α-Al$_{2}$O$_{3}$ [R$\bar{3}$c, No. 167], lead dopant on an aluminum site, charge 0, spin 1/2, about C3 symmetry, nucleus: Pb with 6 O at 2.10 to 2.33 Å, part of the defect and with the most spin
functional: DD-PBE0 on HSE06 geometries
remark: the isotropic part lacks core polarization
²⁰⁷Pb isotropic hyperfine constant A$_{iso}$: 43571 MHz
anisotropic ²⁰⁷Pb hyperfine constant b (A∥ = a + 2b): 48.1 MHz